DFT results

We ran r²SCAN+rVV10 on antipolar orthorhombic (Pbca) Hf0.75Zr0.25O2 with Ga on 12.5% of the cation sites and compensating vacancies on 3.12% of the O sites (stress-free, one quasi-random Hf21Zr7Ga4O62 cell) and found that its volume per cation site is 32.59 Å³. We ran r²SCAN+rVV10 on tetragonal (P42/nmc) Hf0.25Zr0.75O2 with Mg on 3.12% of the cation sites and compensating vacancies on 1.56% of the O sites (stress-free, one quasi-random Zr24Hf7MgO63 cell) and found that its volume per cation site is 33.31 Å³. When wz-AlN:Ca,Zr with 16.7% Ca and 16.7% Zr as percentages of all cation sites ((0001) film under -1% biaxial strain, one quasirandom Al32Ca8Zr8N48 supercell, lowest of the unconstrained polarization-reversal paths found, 48 f.u. reversed) is calculated with r²SCAN+rVV10, the volume per cation site (at the transition state) is 24.36 Å³, the c/a ratio (at the transition state) is 1.605 and the computed band gap (at the transition state) is 2.3 eV. When sphalerite-type Zn0.67Mg0.33O with Sr occupying 16.7% of the cation sublattice (σ = 0, single SQS configuration, Zn24Mg16Sr8O48) is calculated with r²SCAN+rVV10, the volume per cation site is 25.62 Å³. We ran r²SCAN+rVV10 on wurtzite AlN with Ga on 16.7% of the cation sites and Lu on 16.7% of the cation sites (stress-free, one quasi-random Al32Ga8Lu8N48 cell, uniform polarization reversal through the layered hexagonal structure) and found that its volume per cation site (at the transition state) is 21.77 Å³, its c/a ratio (at the transition state) is 1.288 and its computed band gap (at the transition state) is 2.6 eV. When polar orthorhombic (Pca21) Hf0.5Zr0.5O2 with Mg on 6.25% of the cation sites and compensating vacancies on 3.12% of the O sites ((001) film at -2% biaxial strain, one quasi-random Hf15Zr15Mg2O62 cell, uniform polarization reversal with oxygen crossing the cation planes, through Pbcm) is calculated with r²SCAN+rVV10, the volume per cation site (at the transition state) is 32.37 Å³ and the computed band gap (at the transition state) is 3.6 eV. When planar-constrained layered-hexagonal Al0.75Sc0.25N with charge-balancing vacancies at 2.08% of cation sites and 2.08% of N sites (σ = 0, single SQS configuration, Al35Sc12N47) is calculated with r²SCAN+rVV10, the volume per cation site is 21.24 Å³ and the c/a ratio is 1.258. We ran r²SCAN+rVV10 on layered hexagonal (held flat) AlN with Zn on 16.7% of the cation sites and Ti on 16.7% of the cation sites (clamped to the wurtzite phase's (0001) plane at -3% biaxial strain, one quasi-random Al32Zn8Ti8N48 cell) and found that its volume per cation site is 19.40 Å³, its c/a ratio is 1.551 and its mean in-plane stress (positive if tensile) is -47.9 GPa.